DFT results

r²SCAN+rVV10//rev-vdW-DF2 predicts that splitting of RuO(CH$_{2}$CHCH$_{2}$)* into co-products RuO* and CH$_{2}$CHCH$_{2}$* on the (0001) face of ruthenium (remark: this method puts whole depositions too far uphill) has a reaction energy (each species adsorbed separately) of 0.21 eV.